Q: What does PET-MAD-S 1.6 (machine-learned potential) give for Mo₂Re₂S₅Se₂Te [Pm] (remark: doubtful: it includes the strain energy of another functional's geometry)?
A: The excess enthalpy over a mechanical mixture of Pm Mo₂Re₂S₅Te₃ and Pm Mo₂Re₂S₅Se₃ is 10.06 meV/atom.